DFT-PBEsol run on (110) TiNaCs2Br6 surface (No. 225), 11.5 Å thick film finished: work function = 4.06 eV
DFT (LDA) run on ScTa2Ru (Immm), (010) surface, 9.0 Å film finished: work function = 4.54 eV
DFT (LDA) run on (110) RhTi2 surface (No. 139), 10.7 Å thick film finished: work function = 4.36 eV
DFT (r2SCAN) run on (010) In4BaSb2 surface (No. 12), 7.6 Å thick film finished: work function = 3.73 eV
hybrid DFT (HSE06) run on Mo2Rh2Pt5 (C2/m), (100) surface, 8.2 Å film finished: work function = 4.95 eV
optB88-vdW run on (010) Mn2ScYCSi2 surface (No. 8), 5.5 Å thick film finished: work function = 3.73 eV
EV93 run on La2SeSTe4, neutral Va(Se) center in a sheet, calculated in a cell of 32 atoms (remark: doubtful) finished: work function = 4.05 eV
HSE12s run on (010) TiZr2C2 surface (No. 12), 9.3 Å thick film finished: work function = 3.56 eV
DFT (LDA) run on CrB4 (Pnnm), (001) surface, 7.1 Å film finished: work function = 4.90 eV
DFT (LDA) run on RuIn3, (100) film, about 7 Å thick, with Pb for the outermost In finished: work function = 4.14 eV
DFT (LDA) run on Au8Ag (I4/mmm), (110) surface, 18.3 Å film finished: work function = 5.23 eV
hybrid DFT (HSE06) run on FeNi2 (Cmcm), (001) surface, 8.7 Å film (remark: doubtful: the cells may be in different spin or electronic states, so their differences needn't come from the stated change) finished: work function = 4.25 eV
HSE12 run on TiCu2 (P63/mmc), (10-10) surface, 12.5 Å film finished: work function = 3.72 eV
DFT-PBEsol run on (101) Ni2V3 surface (No. 139), 9.9 Å thick film finished: work function = 4.41 eV
HISS run on (110) La4CaTe5 surface (No. 139), 12.7 Å thick film finished: work function = 2.85 eV
DFT (r2SCAN) run on ZnPt5Mn2, (100) slab, approximately 8 Å thick, {110} in cubic notation, with vanadium replacing the outermost manganese finished: work function = 4.53 eV